Calculations on MnSbO<sub>3</sub> (R3m, rhombohedral) (ε<sub>biax</sub> = -3% in the (0001) plane) with DFT (PBEsol) yield a lattice constant a of 5.378 Å, a lattice constant c of 7.202 Å, a density of 6.204 g/cm³, a mean distance to the nearest neighbour of 1.950 Å, a shortest distance from Sb to its first shell of neighbours of 2.084 Å and a longest distance from Sb to its first shell of neighbours of 2.084 Å.
With DFT (PBEsol), we obtain for Al<sub>3</sub>GaN<sub>4</sub> (Cm, monoclinic) (ε<sub>biax</sub> = -1% in the (001) plane) a lattice constant a of 11.33 Å, a lattice constant b of 3.099 Å, a lattice constant c of 5.433 Å, a density of 4.066 g/cm³, a mean distance to the nearest neighbour of 1.889 Å and a shortest distance from Al to its first shell of neighbours of 1.876 Å.
Calculations on NaLiNb2Se6 (R32) with DFT (PBE) yield a lattice constant a of 6.934 Å, a lattice constant c of 17.09 Å, a density of 4.828 g/cm³ and a mean distance to the nearest neighbour of 2.584 Å.
With DFT (PBE), we obtain for Co<sub>3</sub>MnLi<sub>4</sub>O<sub>8</sub> (R-3m, rhombohedral) a lattice constant a of 5.721 Å, a lattice constant c of 14.10 Å, a density of 4.829 g/cm³, a mean distance to the nearest neighbour of 1.986 Å, a shortest distance from Co to its first shell of neighbours of 1.945 Å and a longest distance from Co to its first shell of neighbours of 1.951 Å.